We ran PBEsol+DMFT on the Cl_{O} defect (next to 1 V) in FeVO4 (Imma) (on 1 of 16 sublattice sites) and found that its largest long-lived d-shell local moment in the paramagnetic state is 4.673 μB and its largest instantaneous d-shell magnetic moment is 4.708 μB.
When the Ti_{Ga} defect in chalcopyrite CuGaS2 (I-42d) (doped with 10% titanium) is calculated with PBEsol+DMFT, the largest long-lived d-shell local moment in the paramagnetic state is 0.993 μB and the largest instantaneous d-shell magnetic moment is 1.545 μB.
We ran PBEsol+DMFT on the v_{Cs}^× defect in Cs2RhF4Cl2 (I4/mmm) (36-atom host supercell) and found that its largest long-lived d-shell local moment in the paramagnetic state is 0.922 μB and its largest instantaneous d-shell magnetic moment is 1.454 μB.
When the Co_{W} defect in WAs2 (C2/m) (on 1 of 12 sublattice sites) is calculated with PBEsol+DMFT, the largest long-lived d-shell local moment in the paramagnetic state is 0.158 μB and the largest instantaneous d-shell magnetic moment is 1.383 μB.
When a (100)-cut slab of MnPd2Ga (t_film ≈ 8 Å, surface ∥ parent {110}_tet) is calculated with PBEsol+DMFT, the largest long-lived d-shell local moment in the paramagnetic state is 4.092 μB and the largest instantaneous d-shell magnetic moment is 4.151 μB.
When FeCu2Ga3 (P4/mmm) is calculated with PBEsol+DMFT, the largest long-lived d-shell local moment in the paramagnetic state is 0.249 μB, the largest instantaneous d-shell magnetic moment is 1.701 μB and the QP mass enhancement is 1.214.
We ran PBEsol+DMFT on the S_{O} defect in MgMnC2O6 (R-3) (on 1 of 18 sublattice sites) and found that its largest long-lived d-shell local moment in the paramagnetic state is 4.885 μB and its largest instantaneous d-shell magnetic moment is 4.896 μB.
When P substituting for As (next to 6 Cr and 3 Pd) in CrPdAs (P-62m) (11.1% P) is calculated with PBEsol+DMFT, the largest long-lived d-shell local moment in the paramagnetic state is 3.320 μB and the largest instantaneous d-shell magnetic moment is 3.598 μB.
When the Sn_{Sc} defect in Sc6MoO12 (R-3) (on 1 of 18 sublattice sites) is calculated with PBEsol+DMFT, the largest long-lived d-shell local moment in the paramagnetic state is 0.877 μB and the largest instantaneous d-shell magnetic moment is 1.643 μB.
When Ba2Ti2O5 (P4/mmm) is calculated with PBEsol+DMFT, the largest long-lived d-shell local moment in the paramagnetic state is 0.226 μB and the largest instantaneous d-shell magnetic moment is 1.313 μB.
When Co4N (Pm-3m) is calculated with PBEsol+DMFT, the largest long-lived d-shell local moment in the paramagnetic state is 1.688 μB and the largest instantaneous d-shell magnetic moment is 1.901 μB.
We ran PBEsol+DMFT on Cr3CN (Cmcm) and found that its largest long-lived d-shell local moment in the paramagnetic state is 0.368 μB, its largest instantaneous d-shell magnetic moment is 1.982 μB and its QP mass enhancement is 1.414.